Simulation summary

formula & symmetry & method & remark & result \\
\hline
V₆C₅(10-12) [P3₁12] deposited on CrB(021) [Cmcm] & - & r2SCAN+rVV10 & - & W_sep 5.52 J m-2; shortest nearest-neighbor distance across the interface 1.65 Å; contact potential across the interface 0.215 eV \\
Nb(110) on Sr-ended SrZrO3(101) (orthorhombic perovskite structure) & - & r2SCAN+rVV10 & - & interlayer distance at the interface 2.46 Å \\
TaB₂(0001) [P6/mmm] deposited on Cu₂ZnGeS₄(001) [I-42m] & - & r2SCAN+rVV10 & - & shortest nearest-neighbor distance across the interface 2.43 Å; interface dipole potential 0.317 eV \\
RhTe₂ contact to 1L-MoSSe (Se side down) & - & r2SCAN+rVV10 & - & energy per unit area to separate the interface into unrelaxed slabs 0.316 J m-2; equilibrium interlayer distance d_eq 3.43 Å; contact work function 5.20 eV; vacuum level (VL) shift due to the added sheet 0.355 eV \\
Fd-3m C(110) on R3m GeTe(11-20) & - & r2SCAN+rVV10 & - & shortest nearest-neighbor distance across the interface 2.01 Å \\
monolayer BiI₃ stacked on monolayer phosphorene & - & HSE06 with r2SCAN's spin-orbit shift & - & theoretical bandgap of phosphorene 1.55 eV; theoretical bandgap of BiI₃ 2.16 eV \\
Pbcn Mo2C(010) on P42/mnm MoO2(100) & - & r2SCAN+rVV10 & - & W_sep 3.21 J m-2; shortest nearest-neighbor distance across the interface 1.98 Å; contact potential across the interface -1.94 eV \\
Ti(0001) [P6₃/mmc] deposited on AlInAs₂(112) [P-4m2] [zincblende (110)], fit 3 & - & r2SCAN+rVV10 & this method failed a lab check: work of separation & W_sep 2.72 J m-2 \\
Co₈Si & No. 139 & r²SCAN & - & volume 10.8 Å³ per atom \\
BaCuScTe3 & Cmcm & r²SCAN & - & K_0 42 GPa \\
AgMn on HfO₂ & - & r²SCAN & a learned potential made the glass & workfunction of the detached gate metal 3.99 eV; work per unit area to separate the interface without relaxation 0.584 J m-2 \\
LaAlO₃(110) [Pm-3m] deposited on HfPdSn(110) [F-43m] & - & r2SCAN+rVV10 & - & W_sep 1.86 J m-2; shortest nearest-neighbor distance across the interface 1.98 Å; interface dipole potential -0.513 eV \\